At the HSE06 level, TiAg [Pmma] shows a density of states N(E) averaged over approximately E_F ± 0.2 eV of 0.583 states/eV per atom, a spin polarization near the Fermi level of -8.99 % and a max. atomic spin moment m_s of 1.278 μ_B.

At the MACE-MPA-0 (machine-learned potential) level, Ge2 Si4 Ta1 Ti2 [C222, No. 21] shows a K_0 of 176 GPa.